{"compound": "CaF2-type nickel disilicide", "system": "F interstitial defect, at the lowest point of the migration energy curve", "method": "RPBE", "remark": "not checked against measurements", "relaxation volume [Å3]": 6.0}
{"compound": "interstitially dissolved N in the subsurface region of Al3Sc(111) terminated by Al and Sc", "system": "1.1 nitrogen atoms per nm², in the most stable of the sites lying 2.15 to 4.3 Å under the surface", "method": "rev-vdW-DF2", "maximum displacement of the host atoms [Å]": 0.17, "host deformation energy [eV]": 0.15}
{"compound": "gas-phase dissociative electron attachment e⁻ + PhNHMe → C6H6N⁻ (SMILES [NH]c1ccccc1) + CH3", "system": "parent molecule: N-methylaniline", "method": "B2GP-PLYP-D3(BJ)//ωB97X-D3(BJ)", "remark": "not checked against measurements", "thermodynamic threshold energy at 0 K [eV]": 1.46}
{"compound": "SiCl2F2 adsorbed on Ru/Si-terminated CsCl-type RuSi(110)", "method": "detailed balance with unit sticking on r2SCAN+rVV10//rev-vdW-DF2", "remark": "the same calculation in rev-vdW-DF2 missed its lab check on binding energies", "log10(k_des/s⁻¹) at 200 °C": 12.1, "log10(k_des/s⁻¹) at 300 °C": 12.7, "log10(k_des/s⁻¹) at 400 °C": 13.1}